harmonic transition-state theory on r²SCAN+rVV10//rev-vdW-DF2 gives the dissociation of adsorbed HI into adsorbed H and I on Mo(110) with 6.2 preadsorbed Br atoms per nm² (1.12 nm² cell) (remark: the same calculation in rev-vdW-DF2 missed its lab check on clean surfaces' barriers; any barrier to entering the layer is left out; the saddle is mainly another motion than the bond's breaking) a decadic logarithm of the reactive sticking coefficient at 300 °C in the absence of blocking by the layer of 0.0.
r²SCAN+rVV10 predicts that tetragonal (P42/nmc) ZrO2 with Sr on 3.12% of the cation sites and Nb on 6.25% of the cation sites (stress-free, one quasi-random Zr29Nb2SrO64 cell) has a volume per cation of 33.76 Å^3.
DFT-HSE06 predicts that an N dangling bond (backed by three Ga) with O in place of the N near the interface of SiO2 on the polar faces of Al0.25Ga0.75N (1.1 Å into the Al0.25Ga0.75N from interface 2, the N face, (000-1), of Al0.25Ga0.75N against SiO2) (remark: one site in one model; not checked against measurements) has a passivation reaction energy (negative if exothermic) exchanging atoms with O$_2$ molecules and N$_2$ molecules at a Fermi level at mid-gap of Al$_{0.25}$Ga$_{0.75}$N of -4.37 eV.
DFT-r2SCAN predicts that an O atom (bonded to 4 In; 2.66 Å from the defect) (the higher in shift of 2 such) at an O vacancy with one H 3.1 Å away (charge -1; as H on metal; the missing O was bonded to 4 In; the metals nearest to the vacant site are In at 1.7 Å, In at 1.9 Å, In at 2.2 Å, In at 3.1 Å and In at 3.7 Å) in amorphous multicomponent oxide with In, Ga and Zn cations in a mole ratio of 10:1:1 (remark: not checked against measurements; a learned potential made the glass; it may ionize in a larger cell; metals trap two of the electrons, and in HSE06 such forms are almost never as stable as charge +1; without the cell's charged background, about 0.2 eV higher per unit of positive charge; with the core hole its sign may differ) has an initial-state O 1s core-level binding energy shift relative to the O average in the defect-free film of 0.34 eV and a ΔE$_B$(O 1s, initial state) with respect to the same site in the defect-free cell of -0.18 eV.
DFT (LDA) gives polar o-HfO$_2$ co-doped on the cation sublattice with Sc (3.12%) and P (3.12%) (stress-free, one quasi-random Hf30ScPO64 cell, uniform polarization reversal with the polar and spacer layers swapping roles) (remark: not checked against measurements) an energy of the switched state referenced to the as-built state, dopants staying on the same sites of -2.4 meV per formula unit and a half the switched polarization along c of 51.7 μC cm⁻².
DD-r²SCAN predicts that the vacancy-hydrogen pair ($\mathrm{V_{Si}}$–$\mathrm{H_{i}}$) in β-Si$_3$N$_4$ (net spin 0 μB at charge +1 and 1 μB at charge 0, in a metastable form at charge 0) (remark: the same atoms are lower as another defect; other motions may carry the capture; such barriers missed their lab check, and real ones can be far lower) has a ΔE$_b$ for e⁻ capture (Marcus), initial charge state +1 of 2.08 eV.
r²SCAN+rVV10//rev-vdW-DF2 gives the reaction SiClF$_2$* → SiF$_2$* + Cl* on Si-terminated ZrSi$_2$(021) (axes c < a < b) (remark: the same calculation in rev-vdW-DF2 missed its lab check) a reaction barrier measured from the adsorbed reactant of 0.67 eV.
r²SCAN ΔSCF on HSE06 geometries gives a Zr atom (bonded to 6 O at 2.02 to 2.33 Å; 2.3 Å from the defect's centre; 1.5 Å into the orthorhombic Hf0.5Zr0.5O2 from the interface) at an O vacancy (charge 0; 0.4 Å into the orthorhombic Hf0.5Zr0.5O2 from the interface) in a stack of layer of (100)-oriented o-Hf$_{0.5}$Zr$_{0.5}$O$_2$ with an amorphous SiO$_2$ underlayer (remark: atoms' shifts narrowly missed their lab check; one small model of the interface; the alloy is an ordered stand-in) a Zr 3d core-level shift relative to the same atom in the defect-free structure of -0.19 eV.
DFT-r2SCAN gives a substitutional arsenic impurity at the silicon site paired with a substitutional vanadium impurity at the silicon site in 4H-SiC (on the hexagonal site of Si and the quasi-cubic site of Si, net spin 0 μB at charge +2 and 1 μB at charge +1) (remark: the pair isn't bound at some charges; this method missed its lab check) a (+2/+1) defect level above the top of the valence band of 0.49 eV and a (+2/+1) defect level below the bottom of the conduction band of 2.12 eV.
DFT-HSE06 gives the calcium-zirconium pair ($\mathrm{Ca_{Ga}}$–$\mathrm{Zr_{Ga}}$) in beta-Ga$_2$O$_3$ (C2/m, #12) (in its lowest form at each charge) (remark: not checked against measurements) a ΔE$_f$ (q = 0) at a hydrostatic volume change ΔV/V$_0$ = -1.5% of 359 meV, a ΔE$_f$ (q = 0) at a hydrostatic volume change ΔV/V$_0$ = +1.5% of -353 meV, a change in defect formation energy at -2% biaxial strain in the (001) plane for charge state 0 of 679 meV, a change in defect formation energy at +2% biaxial strain in the (001) plane for charge state 0 of -706 meV, a ΔE$_f$ (q = 0) at -1% strain under uniaxial stress along [100] of 77 meV and a ΔE$_f$ (q = 0) at +1% strain under uniaxial stress along [100] of -76 meV.
PBEsol on HSE06 geometries gives vanadium (V, which isn't a vacancy) on B's site in BN (F-43m) (charge 0, spin 1, about Td symmetry, nucleus: N with 3 B at 1.52 Å and 1 V at 1.83 Å, 1.83 Å from the atom with the most spin, mean of 4 alike) an isotropic hyperfine parameter A$_{iso}$ of ¹⁴N of -3.28 MHz, a ¹⁴N dipolar HFCC A$_{dip}$ (A∥ = A$_{iso}$ + 2A_dip) of -0.31 MHz, a ¹⁴N NQCC of -1.96 MHz and a Voronoi spin population of the atom of 0.024 electrons.
r²SCAN ΔSCF on r²SCAN+rVV10 geometries predicts that a Fe atom (in C4FeO4; bonded to 4 C, and to O of the surface) of the adsorbed product of the step Fe(CO)5 → Fe(CO)4* + CO on α-cristobalite SiO2(101) with 4.9 single silanols per nm² (coverage 0.61 per nm²) (remark: not checked against measurements; the product may have lower forms; less sure for a transition metal in a compound) has an initial-state component of the Fe 2p3/2 binding energy shift with respect to Fe coordinated by 5 C atoms in gaseous Fe(CO)$_5$ of -0.92 eV.
RPBE gives an individual O atom on the (211) surface of W (remark: the same calculation in r2SCAN+rVV10 missed its lab check on barriers) a hopping barrier along the easiest diffusion direction of 0.802 eV and a hopping diffusion barrier along the second easiest direction of 1.732 eV.
HSE06 at r²SCAN's lattice predicts that the chlorine-nitrogen pair ($\mathrm{Cl_{O}}$–$\mathrm{N_{O}}$) in cuprite (Cu$_2$O) (charge 0, Cs symmetry, local vibrational mode: the highest of 2 found about its light atoms) (remark: its lab check passed, but had no case like this; the structure may be metastable in r2SCAN) has a mode frequency (harmonic) of 732 cm^-1.
ωB97M-V/C-PCM//B3LYP-D4 predicts that the Si-H cleavage reaction between F⁻(aq) and the SiH(GeH$_3$)(OH)-H cluster model of SiGe (3 further explicit waters, etchant at 1 mol/L, an alternative to the lowest path found, associative path) (remark: this method missed its lab check; rough, as a constrained structure stands in for a saddle) has a maximum Gibbs energy rise from the reactants or any minimum to a later transition state at 25 °C of 79.4 kJ mol⁻¹.
PBEsol ΔSCF on r²SCAN+rVV10 geometries gives a C atom (in C9H17N2Zr; bonded to H, 2 C and Zr; one of 5 alike) of the adsorbed product of the step O-H* + ZrCp(NMe2)3 → O-Zr(C5H5)(NMe2)2* + HNMe2 on amorphous HfO2 with 6.7 OH per nm² (coverage 0.84 per nm²) (remark: its lab check passed, but had no case like this; one small patch, and a learned potential made the glass; the product may have lower forms) an E$_B$(C 1s) (adsorbate-free surface E$_{vac}$ = 0, calibrated to one experimental line) of 288.97 eV.